Computed values

Task: estimate the HSE06+D3 result for CsGe₂Br₅ in P2₁/m, No. 11.
Answer: E_f -0.97 eV per atom

Task: estimate the r²SCAN+rVV10 result for zinc-blende technetium mononitride.
Answer: E_f -0.03 eV per atom

Task: estimate the GGA-PBEsol result for Tc₂SrP₂ in I4/mmm, No. 139.
Answer: E_f -0.79 eV per atom

Q: What does r²SCAN give for AuYAs in P6₃/mmc, No. 194?
A: The E_f is -1.06 eV per atom.

Task: estimate the r²SCAN result for wulfenite (lead molybdate) in I4₁/a, No. 88.
Answer: E_f -1.97 eV per atom
In experiments on it, the formation enthalpy is -1051.9 kJ/mol (wulfenite, 298.15 K).

Q: What does r²SCAN+rVV10 give for SbSI (antimony sulfoiodide) in P3m1, No. 156?
A: The E_f is -0.29 eV per atom.
When SbSI (phase not stated) is measured, the formation enthalpy is -25.4 kcal/mol (vapour pressure measurement).

Task: estimate the r²SCAN result for TlBa₃H in Pm-3m, No. 221.
Answer: E_f -0.36 eV per atom

Q: What does r²SCAN give for Rb2Au2Cd in Immm?
A: The E_f is -0.27 eV per atom.

Task: estimate the HSE result for LiMoO3F in P21/m.
Answer: E_f -2.23 eV per atom

Task: estimate the r²SCAN result for AgNbO₃ (silver niobate) in R-3c, No. 167.
Answer: E_f -2.07 eV per atom

Task: estimate the r²SCAN result for AlScCO in P-3m1, No. 164.
Answer: E_f -1.88 eV per atom

Q: What does r²SCAN+U give for La2FeAlO6 in R-3?
A: The E_f is -3.26 eV per atom.